According to BLYP, LiIrAu (space group Imma) (remark: doubtful: it includes the strain energy of another functional's geometry) has a formation energy of -0.11 eV atom⁻¹.
According to SCAN, TiMo2Si6 (space group C222) (remark: doubtful: it includes the strain energy of another functional's geometry) has a formation energy of -0.45 eV atom⁻¹.
At the r²SCAN level, a sheet of TaWSe2S2 shows a formation energy of -0.88 eV atom⁻¹.
According to GGA-PBE, Pd2AgSn2 (space group P3m1) has a formation energy of -0.33 eV atom⁻¹.
According to GGA-PBE, Ca7Ni4Ge13 (space group P4/m) has a formation energy of -0.51 eV atom⁻¹.
At the LDA level, HgZnSeTe (space group R3m) shows a formation energy of -0.34 eV atom⁻¹.
At the r²SCAN+SOC level, Ti2AlN3 (space group C2/m) (remark: doubtful: it includes the strain energy of another functional's geometry) shows a formation energy of -1.68 eV atom⁻¹.
At the PET-OMat-S (machine-learned potential) level, MnCo3Ni (space group R3m) shows a formation energy of 0.04 eV atom⁻¹.
According to PET-MAD-S 1.6 (machine-learned potential), SnPtSe4 (space group P-3m1) (remark: doubtful: it includes the strain energy of another functional's geometry) has a formation energy of -0.42 eV atom⁻¹.
According to GGA-PBEsol, Sr2Ir2O5 (space group P4/mmm) has a formation energy of -1.53 eV atom⁻¹.
At the rev-vdW-DF2 level, ZrMoSe4 (space group P2/m) shows a formation energy of -0.84 eV atom⁻¹.
According to revPBE, HfTiN2 (space group P-6m2) (remark: doubtful: it includes the strain energy of another functional's geometry) has a formation energy of -1.66 eV atom⁻¹.
At the GGA-PBEsol level, Nb5C2Ge2Sn (space group R3m) shows a formation energy of 0.22 eV atom⁻¹.
According to PET-OMAD-S (machine-learned potential), AgBi2 (space group P6/mmm) has a formation energy of 0.22 eV atom⁻¹.
According to RPBE, YGaN2 (space group I41/amd) (remark: doubtful: it includes the strain energy of another functional's geometry) has a formation energy of -0.59 eV atom⁻¹.
According to LDA, Pt5ZnAs (space group P4/mmm) (remark: doubtful: it includes the strain energy of another functional's geometry) has a formation energy of -0.23 eV atom⁻¹.
According to GGA-PBEsol, MnFe2Pt3 (space group P4/mmm) (remark: doubtful: it includes the strain energy of another functional's geometry) has a formation energy of -0.26 eV atom⁻¹.
According to r²SCAN, Pb2HfTiO6 (space group P4mm) (remark: doubtful: it includes the strain energy of another functional's geometry) has a formation energy of -2.64 eV atom⁻¹.
At the PBE+D3(BJ) level, Re2SSe3 (space group P3m1) shows a formation energy of -0.17 eV atom⁻¹.
At the SCAN level, NbW2Mo (space group C2/m) (ordered C2/m structure with 44% unlike-atom pairs) (remark: doubtful: it includes the strain energy of another functional's geometry) shows a formation energy of -0.04 eV atom⁻¹.
According to MACE-MPA-0 (machine-learned potential), SbMoN (space group P4/nmm) has a formation energy of 0.41 eV atom⁻¹.
In experiments on Nb2O5 (phase not stated), the formation enthalpy is -454 kcal/mol (298 K). According to SevenNet-l3i5 (machine-learned potential), Nb2O5 (space group C2/m) has a formation energy of -2.46 eV atom⁻¹.
At the GGA-PBE level, GaIn2BN4 (space group Pm) shows a formation energy of 0.06 eV atom⁻¹.
According to PW91, RuPdNiSi6 (space group P3m1) has a formation energy of -0.26 eV atom⁻¹.